Computed values

Ag5Mg3 [#115]
functional: r2SCAN
formation energy from the elements: -0.15 eV/atom

Na6CrO8 [#11]
functional: HSE06
formation energy from the elements: -1.35 eV/atom

PbSrTe2 [#166]
functional: r²SCAN+rVV10
formation energy from the elements: -1.24 eV/atom

Cs3NdO3 [C2/m]
functional: r²SCAN+rVV10
formation energy from the elements: -2.05 eV/atom

Zr7Hf15BiGe7O60 [#8]
functional: r2SCAN
formation energy from the elements: -3.22 eV/atom

Ta2W9N18 [P-62m]
functional: r2SCAN
formation energy from the elements: -0.65 eV/atom

ScYS3 [#62]
functional: r2SCAN
formation energy from the elements: -2.30 eV/atom

Zr2Hf2Si7P [#2]
functional: r2SCAN
formation energy from the elements: -0.64 eV/atom

YbB6 [#221]
functional: r2SCAN
formation energy from the elements: -0.49 eV/atom

antifluorite Be2C
functional: r2SCAN
formation energy from the elements: -0.27 eV/atom
measured: formation enthalpy = -116.97 kJ/mol (298 K)

Al15Ga16Si2As31 [#160]
functional: r²SCANh
formation energy from the elements: -0.53 eV/atom

Sb4Te3 [#166]
functional: r²SCAN+D4
formation energy from the elements: -0.09 eV/atom

UOTe [#129]
functional: r2SCAN
formation energy from the elements: -2.41 eV/atom

In [#187]
functional: r²SCAN+rVV10
formation energy from the elements: 0.02 eV/atom

SnMgLa [#62]
functional: r2SCAN
formation energy from the elements: -0.70 eV/atom

ZrHf2CN2 [#15]
functional: r2SCAN
formation energy from the elements: -1.68 eV/atom

BN [#160]
functional: r²SCAN+rVV10
formation energy from the elements: -1.38 eV/atom
measured: BN (hexagonal, P63/mmc): formation enthalpy = -254.4 kJ/mol (298 K)

KTlZrF8 [C2/c]
functional: HSE06
formation energy from the elements: -3.02 eV/atom

BaRh8Ga6Bi2 [P4/mmm]
functional: r2SCAN
formation energy from the elements: -0.67 eV/atom

YB3O6 [C2/c]
functional: r²SCAN+rVV10
formation energy from the elements: -3.01 eV/atom

Sn3Al2PbAg2S8 [#14]
functional: r²SCAN+rVV10
formation energy from the elements: -0.70 eV/atom

CuNi2P2 [#63]
functional: r2SCAN
formation energy from the elements: -0.29 eV/atom

InMg2PSe2 [#44]
functional: r²SCAN+rVV10
formation energy from the elements: -1.00 eV/atom

ordered W0.75Mo0.25NiPd [#47]
functional: r2SCAN
formation energy from the elements: -0.01 eV/atom